{"formula": "SnGe3Se2Te2", "sg": "Pm, monoclinic", "case": "-3% biaxial strain in the (001) plane", "xc": "rev-vdW-DF2", "energy relative to the unstrained cell [meV/atom]": 16.98, "mean in-plane stress, positive in tension [GPa]": -3.300}
{"formula": "In2MnFeO6", "sg": "P-6m2, hexagonal", "case": "+3.38% shear strain between [0001] and [1-100]", "xc": "DFT-PBEsol", "magnetic moment [μB per atom]": 0.86}